First-principles data

A15 Zr3Sn [Pm-3n] / rev-vdW-DF2 / density of states within about 0.2 eV of the Fermi level: 1.403 states/eV per atom
TaZrSi4 [#8] / HISS / density of states within about 0.2 eV of the Fermi level: 0.358 states/eV per atom
YZn3Ru2 [#65] / DFT-PBEsol / density of states within about 0.2 eV of the Fermi level: 0.675 states/eV per atom / shear modulus (Hill average): 57.41 GPa / Young's modulus (Hill average): 151.5 GPa / Poisson's ratio (Hill average): 0.319 / longitudinal speed of sound in a polycrystal: 5.083 km/s / transverse speed of sound in a polycrystal: 2.619 km/s
YCr2Ga2C [#123] / optB88-vdW+SOC / density of states within about 0.2 eV of the Fermi level: 0.660 states/eV per atom / largest spin moment on one atom: 1.371 μB / largest orbital moment on one atom, in size: 0.016 μB
Pd4Mo [#166] / DFT-HSE06 / density of states within about 0.2 eV of the Fermi level: 0.463 states/eV per atom
ordered Ta0.5Nb0.5Mo [#225] / DFT-HSE06 (remark: doubtful) / density of states within about 0.2 eV of the Fermi level: 0.591 states/eV per atom
AuIn [C2/m] / DFT (LDA) / density of states within about 0.2 eV of the Fermi level: 0.353 states/eV per atom / mean Fermi velocity: 12.75 10⁵ m/s
Sn2AsS [#166] / DFT (LDA) / density of states within about 0.2 eV of the Fermi level: 0.537 states/eV per atom